Computed values

formula & system & method & remark & result \\
\hline
α-cristobalite SiO2(101) with 4.9 single silanols per nm² & band of the bend of CH bonded to two C and Hf (mixed with the C-C stretch of CH bonded to two C and Hf; O-C stretch of CH3 bonded to O; the 2nd highest in wavenumber of 5 such; 6 modes per cell) at the reacting site after the step O-H* + Hf(MeCp)2Me(OMe) → O-Hf(MeCp)2(OMe)* + CH4, 1.6 nm² cell & PBEsol & not checked against measurements; the product may have lower forms; rough, from few k-points & in-plane IR intensity per cell (x + y) 160 km/mol \\
Ge(110) surface with all other sites capped by H & band of the rock of PH2 bonded to Ge (one mode per cell) at the reacting site after the step PH3(g) → PH2* + H* (at two bonded surface atoms (bare Ge and bare Ge)), lateral cell size 1.4 nm² & r²SCAN+rVV10 & not checked against measurements; this method's intensities are noisy on Si and Ge, and weak ones by twofold or more; the product may have lower forms & integrated IR absorption intensity per cell, polarised along the surface normal 0.0 km/mol \\
clean Si(111)-2×2 with adatoms & band of the rock of SiH3 bonded to Si (2 modes per cell) at the reacting site after the step SiH4(g) → SiH3* + H* (at an adatom and the nearest rest atom (bare Si and bare Si)), lateral cell size 1.5 nm² & rev-vdW-DF2 & not checked against measurements; the product may have lower forms & integrated IR absorption intensity per cell, polarised along the surface normal 0.0 km/mol \\
hydroxylated hexagonal La₂O₃(0001) with 10.0 × 10¹⁴ OH per cm² & band of the O-H stretch of hydrogen-bonded OH bonded to two La (one mode per cell), lateral cell size 1.2 nm² & PBEsol & not checked against measurements; one of several forms of this termination & integrated IR absorption intensity per cell, polarised along the surface normal 8.2 km/mol \\
β-Si₃N₄(0001) surface terminated with 6.0 NH₂ and 6.0 NH per nm² & band of the antisymmetric Si-N stretch of N bonded to Hf and two Si (one mode per cell) at the reacting site after the step N-HfCl3* + NH3 → N-HfCl2(NH2)* + HCl (earlier: HfCl4 binds at N-H and loses Cl as HCl), lateral cell size 1.5 nm² & PBEsol & not checked against measurements; the product may have lower forms & integrated IR absorption intensity per cell, polarised along the surface normal 38 km/mol \\
hydroxylated α-Al2O3(0001), with 15.3 bridging OH per nm² & band of the bend of OH bonded to two Al (the 3rd highest in wavenumber of 3 such; one mode per cell) at the reacting site before the step O-H* + Hf(MeCp)2Me(OMe) → O-Hf(MeCp)2(OMe)* + CH4, 1.4 nm² cell & r²SCAN+rVV10 & not checked against measurements; less sure, as it couples to atoms that were held & integrated IR absorption intensity per cell, polarised along the surface normal 1.6 km/mol \\
(001) facet of monoclinic HfO₂ hydroxylated to 7.6 bridging OH sites per nm² & band of the bend of OH bonded to two Hf (the 2nd highest in wavenumber of 3 such; one mode per cell) at the reacting site after the step O-H* + SiMe3(NMe2) → O-SiMe3* + HNMe2, lateral cell size 1.1 nm² & PBEsol & not checked against measurements; the product may have lower forms; rough, from few k-points & in-plane IR intensity per cell (x + y) 130 km/mol \\
otherwise H-covered 3C-SiC(001)-2×1 & band of the C-C stretch of CH bonded to C and Si (one mode per cell) at the reacting site after the step C2H2(g) → C2H2* (at the two atoms of one dimer (bare Si and bare Si)), 1.5 nm² cell & rev-vdW-DF2 & not checked against measurements; the product may have lower forms & integrated IR absorption intensity per cell, polarised along the surface normal 0.1 km/mol \\
clean Si0.25Ge0.75(001)-2×1 & band of the Si-Si stretch of SiH3 bonded to Si (mixed with the motion of the slab's own bonds; one mode per cell) at the reacting site after the step SiH4(g) → SiH3* + H* (at the two atoms of one dimer (bare Si and bare Si)), lateral cell size 2.5 nm² & PBEsol & not checked against measurements; the product may have lower forms & integrated IR absorption intensity per cell, polarised along the surface normal 0.4 km/mol \\
hydroxylated cubic bixbyite In₂O₃(111) at a bridging OH coverage of 3.4 per nm² & band of the bend of OH bonded to three In (the higher in wavenumber of 2 such; one mode per cell) at the reacting site after the step O-H* + MoO2Cl2 → O-MoO2Cl* + HCl, lateral cell size 1.8 nm² & PBEsol & not checked against measurements; noisy force constants; the product may have lower forms; rough, from few k-points & in-plane IR intensity per cell (x + y) 120 km/mol \\
adsorbate-free Ru(0001) & band of the antisymmetric Ru-N stretch of NH2 bonded to two Ru (one mode per cell) at the reacting site after the step NH3 → NH2* + H* (NH3 dissociates at a bond to H), lateral cell size 1.0 nm² & r²SCAN+rVV10 & not checked against measurements; the product may have lower forms & integrated IR absorption intensity per cell, polarised along the surface normal 0.0 km/mol \\
bare AlN(10-10) & band of the antisymmetric deformation of CH3 bonded to Al and Si (mixed with the antisymmetric deformation of CH3 bonded to Si; 2 modes per cell) at the reacting site after the step SiMe3(NMe2) → SiMe3* + NMe2*, lateral cell size 0.9 nm² & PBEsol & not checked against measurements; the product may have lower forms; rough, from few k-points & in-plane IR intensity per cell (x + y) 0.6 km/mol \\